DFT results

In2SbAs (P212121) | r2SCAN+rVV10 | atomic volume 30.7 Å³ per atom
KBC7 (P6/mmm, #191) | a learned potential, on slabs that it relaxed and DFT didn't | area-weighted surface energy of the Wulff shape (MLIP-relaxed slabs, no DFT relaxation) 0.65 J/m^2 | fractional contribution of the dominant facet family to the Wulff surface area, using MLFF-relaxed rather than DFT-relaxed slabs 69 % | equilibrium crystal shape (ECS) flatness (slabs relaxed by ML potential, not DFT) 7.64 | Wulff shape elongation (MLIP-relaxed slabs, no DFT relaxation) 1 | sphericity of the equilibrium crystal shape from slabs relaxed with a machine-learning potential rather than DFT 0.51
ScNi3Cu2(0 0 1) surface (Cmmm, #65), spin polarisation off | r²SCAN | surface energy per unit area 1.97 J/m^2
Li4ZnTeO6 (C2), (10-1) surface | r²SCAN | surface energy per unit area 1.02 J/m^2
ZnSnP2 (Cm, #8) | HSE06 | calculated energy gap 1.33 eV; vs observed: ZnSnP2 (chalcopyrite, I-42d): band gap = 1.66 eV (at Γ)
CuPdSi2O6 (Pmna, #53) | r2SCAN+U+rVV10 | largest atom-resolved magnetic moment 0.74 μ_B | volume magnetization μ0M 0.00 T | ferromagnetic stabilization energy relative to the lowest competing magnetic order -1 meV per magnetic atom
Pd17Se14 (Cmmm, #65) | PBEsol | ρ 8.45 g/cm³ | energy above the lowest-energy combination of other phases 59 meV per atom | DOS at the Fermi level 0.44 per eV per atom
ScCoGe (Pnma, #62) | r²SCAN | bulk modulus 116 GPa